Crystal & Case & Functional & Remark & Result \\
\hline
clean W(110) surface & reaction RuCpEt(CO)2 → Ru(C5H5)(CO)2* + Et* (RuCpEt(CO)2 = dicarbonyl(cyclopentadienyl)(ethyl)ruthenium), 1.13 nm² surface unit cell, gas-phase pressure of 10 Pa & transition-state theory on rev-vdW-DF2//r2SCAN+rVV10 & this method missed its lab check on sticking probabilities; with estimated vibrations & log10 of the net rate per site in s⁻¹ at 150 °C, ignoring competing reactions 4.2; log10 of the net rate per site in s⁻¹ at 250 °C, ignoring competing reactions 4.2; log10 of the net rate per site in s⁻¹ at 350 °C, ignoring competing reactions 4.1; log10 of the net rate per site in s⁻¹ at 450 °C, ignoring competing reactions 4.1 \\
OH-covered Cu$_{2}$O(100) (5.6 bridging OH per nm²), a model for native Cu oxide & reaction Ru(PhEt)(Et-chd) → Ru(PhEt)* + Et-chd (Ru(PhEt)(Et-chd) = (1-ethyl-1,4-cyclohexadiene)(ethylbenzene)ruthenium), 1.43 nm² surface unit cell, gas-phase pressure of 10 Pa & transition-state theory on optB88-vdW//r2SCAN+rVV10 & r2SCAN+rVV10 missed its lab check on sticking probabilities; a higher saddle may lie on the way; a lower path may exist; crowded by its periodic images; with estimated vibrations & log10 of the net rate per site in s⁻¹ at 150 °C, ignoring competing reactions -16.8; log10 of the net rate per site in s⁻¹ at 250 °C, ignoring competing reactions -14.1; log10 of the net rate per site in s⁻¹ at 350 °C, ignoring competing reactions -12.2; log10 of the net rate per site in s⁻¹ at 450 °C, ignoring competing reactions -10.9 \\
clean TiN (100) facet & reaction Zr(NMe2)4 → C8H23N4Zr* + H* (by C-H scission, on the surface's metal atoms; Zr(NMe2)4 = tetrakis(dimethylamido)zirconium) at a full inhibitor layer of bis(dimethylamino)dimethylsilane (bound by SiMe2(NMe2)2 → SiC4H12N* + C2H6N*; 1.1 per nm²), less one molecule per cell,, 1.78 nm² surface unit cell, gas-phase pressure of 10 Pa & transition-state theory on r2SCAN+rVV10 & not checked against measurements; assumes that the H is carried off; its electronic state is in doubt; with estimated vibrations & log10 of the net rate per site in s⁻¹ at 150 °C, ignoring competing reactions -2.6; log10 of the net rate per site in s⁻¹ at 250 °C, ignoring competing reactions 0.4; log10 of the net rate per site in s⁻¹ at 350 °C, ignoring competing reactions 2.4 \\
amorphous Si$_{3}$N$_{4}$ with 4.3×10¹⁴ cm⁻² NH$_{2}$ and 4.3×10¹⁴ cm⁻² NH & reaction MoF6 → MoF5* + F* (opening one of the surface's Si-N bonds), 1.16 nm² surface unit cell, gas-phase pressure of 10 Pa & transition-state theory on optB88-vdW//r2SCAN+rVV10 & r2SCAN+rVV10 missed its lab check on sticking probabilities; its edge-sharing tetrahedra may be unusually reactive; one patch of a glass that a learned potential made; the product can fall back, so it assumes a further step that takes 1 s; the slab has a lower form; with estimated vibrations & log10 of the net rate per site in s⁻¹ at 150 °C, ignoring competing reactions 4.2; log10 of the net rate per site in s⁻¹ at 250 °C, ignoring competing reactions 3.7; log10 of the net rate per site in s⁻¹ at 350 °C, ignoring competing reactions 1.1; log10 of the net rate per site in s⁻¹ at 450 °C, ignoring competing reactions -0.9 \\
amorphous HfO$_{2}$ with 6.7 OH/nm² & reaction [C2H3O2]* + HfCp2Me2 → Me* + [C2H3O2]Hf(C5H5)2Me* (HfCp2Me2 = bis(cyclopentadienyl)dimethylhafnium) at a full inhibitor layer of acetic acid (bound by AcOH + OH* → C2H3O2* + H2O; 6.7 per nm²), less one molecule per cell,, 1.19 nm² surface unit cell, gas-phase pressure of 10 Pa & transition-state theory on optB88-vdW//r2SCAN+rVV10 & not checked against measurements; an unconfirmed saddle; one patch of a glass that a learned potential made; the product can fall back, so it assumes a further step that takes 1 s; with estimated vibrations & log10 of the net rate per site in s⁻¹ at 150 °C, ignoring competing reactions -20.3; log10 of the net rate per site in s⁻¹ at 250 °C, ignoring competing reactions -19.4; log10 of the net rate per site in s⁻¹ at 350 °C, ignoring competing reactions -18.7 \\
bare Cu(111) & reaction RuO4 → RuO3* + O* at a full inhibitor layer of iodoethane (bound by EtI → C2H5* + I*; 2.7 per nm²), less one molecule per cell,, 1.48 nm² cell, gas at 10 Pa & transition-state theory on optB88-vdW//r2SCAN+rVV10 & not checked against measurements; the product can fall back, so it assumes a further step that takes 1 s; with estimated vibrations & log10 of the net rate per site in s⁻¹ at 150 °C, ignoring competing reactions -5.8; log10 of the net rate per site in s⁻¹ at 250 °C, ignoring competing reactions -4.6; log10 of the net rate per site in s⁻¹ at 350 °C, ignoring competing reactions -3.7 \\
methylated amorphous SiO$_{2}$ as a model for SiOCH, with 2.8 Si–CH$_{3}$ nm⁻² and 1.4 OH nm⁻² & reaction CH3O3S* + H2 → MeSO3H + H* at a full inhibitor layer of methanesulfonic acid (bound by MeSO3H + OH* → CH3SO3* + H2O; 0.7 per nm²), 1.45 nm² surface unit cell, gas-phase pressure of 10 Pa & transition-state theory on ωB97M-V//r2SCAN+rVV10 & r2SCAN+rVV10 missed its lab check on layers' densities and losses; one patch of a glass that a learned potential made; the slab may have a lower form & log10 of the net rate per site in s⁻¹ at 150 °C, ignoring competing reactions -20.4; log10 of the net rate per site in s⁻¹ at 250 °C, ignoring competing reactions -16.1; log10 of the net rate per site in s⁻¹ at 350 °C, ignoring competing reactions -13.2; log10 of the net rate per site in s⁻¹ at 450 °C, ignoring competing reactions -11.1 \\
clean Ru(0001) surface & reaction Ru(chd)(CO)3 → Ru(chd)(CO)2* + CO* (Ru(chd)(CO)3 = tricarbonyl(1,3-cyclohexadiene)ruthenium) at a full inhibitor layer of trimethoxy(propyl)silane (bound by Si(nPr)(OMe)3 → SiC6H15O3* + ½ H2; 1.9 per nm²), 1.57 nm² surface unit cell, gas-phase pressure of 10 Pa & transition-state theory on optB88-vdW//r2SCAN+rVV10 & not checked against measurements; from a constrained structure, not a true saddle; the inhibitors move aside, over an unknown barrier; the rate leaves out the wait in a deeper state, so may be far too fast; the top may be a constrained point on the way into the layer; with estimated vibrations & log10 of the net rate per site in s⁻¹ at 150 °C, ignoring competing reactions -10.4; log10 of the net rate per site in s⁻¹ at 250 °C, ignoring competing reactions -8.8; log10 of the net rate per site in s⁻¹ at 350 °C, ignoring competing reactions -7.7 \\
amorphous WO3 with 4.1 OH per nm² (a model of tungsten's native oxide) & reaction Ru(tmm)(CO)3 → Ru(tmm)(CO)2* + CO (Ru(tmm)(CO)3 = tricarbonyl(trimethylenemethane)ruthenium) at a full inhibitor layer of trimethoxy(propyl)silane (bound by Si(nPr)(OMe)3 + H* → SiC5H13O2* + CH4O; 2.0 per nm²), 1.46 nm² cell, gas at 10 Pa & transition-state theory on optB88-vdW//r2SCAN+rVV10 & not checked against measurements; an unconfirmed saddle; one patch of a glass that a learned potential made; with estimated vibrations & log10 of the net rate per site in s⁻¹ at 150 °C, ignoring competing reactions -17.4; log10 of the net rate per site in s⁻¹ at 250 °C, ignoring competing reactions -14.2; log10 of the net rate per site in s⁻¹ at 350 °C, ignoring competing reactions -12.0 \\
amorphous Al$_{2}$O$_{3}$ with 7.2 OH/nm² & reaction [C4H9O3P]H* + Hf(NMe2)4 → [C4H9O3P]Hf(NMe2)3* + HNMe2 (Hf(NMe2)4 = tetrakis(dimethylamido)hafnium) at a full inhibitor layer of butylphosphonic acid (bound by BuPO3H2 + OH* → PC4H10O3* + H2O; 5.4 per nm²), 1.11 nm² surface unit cell, gas-phase pressure of 10 Pa & transition-state theory on optB88-vdW//r2SCAN+rVV10 & not checked against measurements; a chelated product may be lower; a product has no bond to the surface, and might desorb; from a constrained structure, not a true saddle; one patch of a glass that a learned potential made; other bonds change too; the reference layer relaxed to a lower form; the slab has a lower form; the top may be a constrained point on the way into the layer; with estimated vibrations & log10 of the net rate per site in s⁻¹ at 150 °C, ignoring competing reactions -7.2; log10 of the net rate per site in s⁻¹ at 250 °C, ignoring competing reactions -6.9; log10 of the net rate per site in s⁻¹ at 350 °C, ignoring competing reactions -6.6 \\
bare Mo(110) & reaction tBuCOOH → C5H9O2* + H* (by C-H scission; tBuCOOH = pivalic acid), 1.12 nm² cell, gas at 10 Pa & transition-state theory on rev-vdW-DF2//r2SCAN+rVV10 & this method missed its lab check on sticking probabilities; assumes that the H is carried off; with estimated vibrations & log10 of the net rate per site in s⁻¹ at 150 °C, ignoring competing reactions 4.1; log10 of the net rate per site in s⁻¹ at 250 °C, ignoring competing reactions 4.3; log10 of the net rate per site in s⁻¹ at 350 °C, ignoring competing reactions 4.3; log10 of the net rate per site in s⁻¹ at 450 °C, ignoring competing reactions 4.3 \\
amorphous MoO3 with 4.1 OH per nm² (a model of molybdenum's native oxide) & reaction C2H5O* → C2H4O + H* at a full inhibitor layer of ethanol (bound by EtOH + OH* → C2H5O* + H2O; 3.4 per nm²), 1.46 nm² cell & transition-state theory on r2SCAN+rVV10 & this method missed its lab check on layers' densities and losses; an upper limit; from a constrained structure, not a true saddle; one patch of a glass that a learned potential made; the loss may only thin the layer; with estimated vibrations & log10 of the net rate per site in s⁻¹ at 150 °C, ignoring competing reactions -0.4; log10 of the net rate per site in s⁻¹ at 250 °C, ignoring competing reactions 2.2; log10 of the net rate per site in s⁻¹ at 350 °C, ignoring competing reactions 4.1; log10 of the net rate per site in s⁻¹ at 450 °C, ignoring competing reactions 5.4 \\